First-principles data

## amorphous InGaZnO4 quenched at 3 K/ps, O atom (bonded to 3 In and 1 Zn at 1.94 to 2.39 Å), quenched sample no. 7, free of defects
HSE06 on r2SCAN geometries results
remark: such values missed their lab check; a learned potential made the glass
quadrupole coupling C_Q of ¹⁷O: 2.46 MHz

## In-Zn-O in the amorphous phase (In:Zn at. ratio 1:1), O atom (bonded to 3 Zn; to 1 In and 3 Zn without the defect; 3.03 Å from the defect) at an O vacancy (charge 0; the missing O was bonded to 3 In and 1 Zn; nearest metals Zn at 1.8 Å, In at 2.0 Å, In at 2.5 Å, In at 2.7 Å and Zn at 2.8 Å)
r²SCAN results
remark: such values missed their lab check; a learned potential made the glass
quadrupole coupling C_Q of ¹⁷O: 2.30 MHz
field-gradient asymmetry η: 0.88

## In-Ga-O in the amorphous phase (In:Ga at. ratio 1:1), O atom (bonded to 2 Ga; 3.69 Å from the defect) at an O vacancy (charge 0; the missing O was bonded to 3 In; nearest metals In at 1.8 Å, In at 2.0 Å, In at 2.0 Å, Ga at 3.2 Å and In at 3.6 Å)
r²SCAN results
remark: such values missed their lab check; a learned potential made the glass
quadrupole coupling C_Q of ¹⁷O: -5.51 MHz
field-gradient asymmetry η: 0.69

## amorphous mixed oxide of indium, gallium and zinc in the atomic proportions 4:2:3, O atom (bonded to 2 In and 1 Zn at 1.95 to 2.12 Å), quenched sample no. 3, free of defects
r²SCAN results
remark: such values missed their lab check; a learned potential made the glass
quadrupole coupling C_Q of ¹⁷O: 6.06 MHz
field-gradient asymmetry η: 0.33

## amorphous mixed oxide of indium, gallium and zinc in the atomic proportions 2:1:2, O atom (bonded to 2 In, 1 Ga and 1 Zn; to 3 In and 1 Zn without the defect; 2.96 Å from the defect) at interstitial H (charge -1; as a hydroxyl; nearest metals Zn at 2.4 Å, Ga at 2.5 Å, Ga at 2.6 Å, In at 2.8 Å and Ga at 2.8 Å)
HSE06 on r2SCAN geometries results
remark: such values missed their lab check; a learned potential made the glass; the structure isn't a minimum in HSE06; it may ionize in a larger cell; metals trap two of the electrons, and in HSE06 such forms are almost never as stable as charge +1; includes a lasting rearrangement of the glass
quadrupole coupling C_Q of ¹⁷O: 2.66 MHz

## amorphous mixed oxide of indium, gallium and zinc in the atomic proportions 1:4:1, O atom (bonded to 1 In and 2 Ga at 1.82 to 2.08 Å), quenched sample no. 1, free of defects
HSE06 on r2SCAN geometries results
remark: such values missed their lab check; a learned potential made the glass
quadrupole coupling C_Q of ¹⁷O: 5.60 MHz

## amorphous Ga-Zn oxide (Ga:Zn = 1:1), O atom (bonded to 2 Ga and 1 Zn; 3.21 Å from the defect) at an O vacancy (charge 0; the missing O was bonded to 3 Ga; nearest metals Ga at 1.5 Å, Ga at 1.7 Å, Ga at 2.7 Å, Zn at 3.1 Å and Zn at 3.2 Å)
r²SCAN results
remark: such values missed their lab check; a learned potential made the glass
quadrupole coupling C_Q of ¹⁷O: 4.83 MHz
field-gradient asymmetry η: 0.59

## amorphous In2O3, O atom (bonded to 3 In; 3.71 Å from the defect) at interstitial H (charge +1; as a hydroxyl; nearest metals In at 2.7 Å, In at 2.7 Å, In at 2.7 Å, In at 2.8 Å and In at 2.9 Å)
HSE06 on r2SCAN geometries results
remark: such values missed their lab check; a learned potential made the glass
quadrupole coupling C_Q of ¹⁷O: 5.00 MHz

## amorphous mixed oxide of indium, gallium and zinc in the atomic proportions 2:1:1, O atom (bonded to 3 In and 1 Zn; to 2 In and 1 Zn without the defect; 2.45 Å from the defect) at an O vacancy (charge +2; the missing O was bonded to 3 In and 1 Zn; nearest metals In at 2.4 Å, Zn at 2.5 Å, In at 2.6 Å, In at 2.6 Å and In at 3.4 Å)
HSE06 on r2SCAN geometries results
remark: such values missed their lab check; a learned potential made the glass
quadrupole coupling C_Q of ¹⁷O: 2.07 MHz

## Ga2O3 with an amorphous structure, O atom (bonded to 3 Ga; 3.14 Å from the defect) at an O vacancy holding two H (charge 0; as two H on metals; the missing O was bonded to 3 Ga; nearest metals Ga at 1.8 Å, Ga at 1.8 Å, Ga at 2.5 Å, Ga at 3.1 Å and Ga at 3.5 Å)
r²SCAN results
remark: such values missed their lab check; a learned potential made the glass
quadrupole coupling C_Q of ¹⁷O: 6.13 MHz
field-gradient asymmetry η: 0.21

## amorphous mixed oxide of indium, gallium and zinc in the atomic proportions 2:1:3, O atom (bonded to 1 In, 1 Ga and 2 Zn at 1.90 to 2.19 Å), quenched sample no. 2, free of defects
LAK on r2SCAN geometries results
remark: such values missed their lab check; a learned potential made the glass
quadrupole coupling C_Q of ¹⁷O: -2.93 MHz

## In-Ga-O in the amorphous phase (In:Ga at. ratio 3:1), O atom (bonded to 3 In and 1 Ga; 2.65 Å from the defect) at an O vacancy (charge 0; the missing O was bonded to 3 In and 1 Ga; nearest metals Ga at 1.6 Å, In at 1.9 Å, In at 2.4 Å, In at 2.5 Å and In at 3.7 Å)
r²SCAN results
remark: such values missed their lab check; a learned potential made the glass; the sign means little, as η is near 1
quadrupole coupling C_Q of ¹⁷O: 1.73 MHz
field-gradient asymmetry η: 0.96

## In-Zn-O in the amorphous phase (In:Zn at. ratio 1:5), O atom (bonded to 4 Zn at 1.93 to 2.03 Å), quenched sample no. 2, free of defects
LAK on r2SCAN geometries results
remark: such values missed their lab check; a learned potential made the glass
quadrupole coupling C_Q of ¹⁷O: -2.02 MHz

## amorphous mixed oxide of indium, gallium and zinc in the atomic proportions 1:2:1, O atom (bonded to 4 Ga at 1.93 to 2.33 Å), quenched sample no. 1, free of defects
r2SCAN with semicore states results
remark: such values missed their lab check; a learned potential made the glass
quadrupole coupling C_Q of ¹⁷O: 3.14 MHz

## amorphous mixed oxide of indium, gallium and zinc in the atomic proportions 5:1:3, O atom (bonded to 3 In and 1 Zn; 3.85 Å from the defect) at interstitial H (charge +1; as a hydroxyl; nearest metals In at 2.3 Å, In at 2.5 Å, In at 2.6 Å, Ga at 2.6 Å and In at 3.2 Å)
r²SCAN results
remark: such values missed their lab check; a learned potential made the glass; the sign means little, as η is near 1
quadrupole coupling C_Q of ¹⁷O: -1.30 MHz
field-gradient asymmetry η: 0.94

## amorphous Ga-Zn oxide (Ga:Zn = 2:1), O atom (bonded to 3 Ga; 2.80 Å from the defect) at interstitial H (charge -1; as H on metal; nearest metals Ga at 1.6 Å, Ga at 2.1 Å, Ga at 2.9 Å, Zn at 3.1 Å and Zn at 3.2 Å)
LAK on r2SCAN geometries results
remark: such values missed their lab check; a learned potential made the glass; usually not the lowest form at this charge; includes a lasting rearrangement of the glass
quadrupole coupling C_Q of ¹⁷O: 4.80 MHz